Crystal & Symmetry & Case & Method & Magnetization M [μB per atom] \\
\hline
V₂SnPt₂Se₁₀ & Cm & 2D sheet, 1 monolayer & r2SCAN+D3(BJ) & 0.2 \\